Computed values

Ca2AlGeO6 (111) in P21/c / r2SCAN+rVV10 / surface energy 1.27 J m-2
CdMnIn4O8 in F-43m, temperature: 300, grain: 50 / r2SCAN+U / four-phonon contribution to the total scattering rate of heat-carrying phonons at room temperature (BTE, r2SCAN+U) 4.3 % / phonon mean free path at 50% cumulative lattice thermal conductivity at room temperature (BTE, r2SCAN+U) 150.4 nm / fraction of bulk lattice thermal conductivity retained at a grain size of 50 nm (300 K, r2SCAN+U) 34 %
NaCuO2 in Pnma, temperature: 300 / Boltzmann equation in the hybrid HSE06 / direction-averaged lattice thermal conductivity κ_lat at room temperature from the HSE06 phonon BTE 9.93 W m⁻¹ K⁻¹ / lattice thermal conductivity along the least conductive direction at room temperature (BTE, HSE06) 1.90 W m⁻¹ K⁻¹ / lattice thermal conductivity anisotropy ratio κ_max/κ_min at room temperature (BTE, HSE06) 13.31 / average phonon linewidth as a percentage of frequency at room temperature from a BTE calculation at the HSE06 level 2.38 % / off-diagonal fraction κ_OD/κ_L at room temperature from phonon Boltzmann transport at the HSE06 level 6.41 %
quadruple perovskite SrCu3Sn4O12 / r2SCAN+U / E_f -1.76 eV per atom
Au3AsS3 in R3c, temperature: 600, bands: hse06, carriers: electrons, doping: 19 / phonons at Γ and the response to a field (r2SCAN+rVV10) / relative permittivity ε_r (static, AMSET input) 10.2 / effective polar optical phonon energy 23 meV
cubic Sc2O3 / r2SCAN0 / high-frequency relative permittivity 3.76 / lowest Γ-point optical vibrational wavenumber 173 cm⁻¹ / highest Γ-point phonon frequency including LO–TO splitting 748 cm⁻¹ [lab value: electronic permittivity = 4 (from n squared)]
Hg3WO4 in C2/c, temperature: 600, bands: hse06, carriers: holes, doping: 19 / strained cells' levels (r2SCAN, without spin-orbit coupling) / deformation potential E_def of the valence band 3.2 eV
Pt4Ge3SiTe4 in R3, temperature: 300, bands: hse06, carriers: holes, doping: 19 / phonons at Γ and the response to a field (r2SCAN+rVV10) / relative permittivity ε_r (static, AMSET input) 30.6 / effective polar optical phonon energy 26 meV
MgNb6O16 in P1, no spin / r2SCAN meta-GGA / E_f -2.87 eV per atom
NaTaO2 in P63/mmc, temperature: 300 / r2SCAN meta-GGA / lattice thermal conductivity along the most conductive direction at room temperature (BTE, r2SCAN) 66.06 W m⁻¹ K⁻¹ / Tr(κ_L)/3 of the isotopically pure material at room temperature (BTE, r2SCAN functional) 46.44 W m⁻¹ K⁻¹ / fractional four-phonon contribution to the inverse lifetime of heat-carrying phonons at room temperature from Boltzmann transport theory at the r2SCAN level 4.7 % / MFP below which phonons contribute 50% of κ_lat at room temperature (r²SCAN, BTE) 70.6 nm / lattice thermal conductivity along the a axis at room temperature from the Boltzmann transport equation with r2SCAN 66.06 W m⁻¹ K⁻¹ / κ_lat,b (300 K, BTE, r2SCAN) 66.06 W m⁻¹ K⁻¹
YB2C2 in I4/mcm / DFT (PBEsol) / phonon contribution to the resistivity at room temperature along the best-conducting axis 12.81 μΩ-cm / ratio of the largest to the smallest principal resistivity 1.14 / resistivity due to phonon scattering at 77 K, calculated with Ziman's formula 0.98 μΩ-cm / phonon-limited TCR at room temperature 0.464 % per K / electron mean free time in the Drude model at room temperature 11.5 fs / PBEsol plasma energy 5.65 eV
InNbO3 in R3m / r2SCAN meta-GGA / volume 13.7 Å³ per atom